Calculations on AlGaSbAs (Cmmm, orthorhombic) with sX-LDA (remark: doubtful: it includes the strain energy of another functional's geometry) yield an energy of mixing from Al2SbAs and Ga2SbAs in the Cmmm structure of 5.788 meV/atom.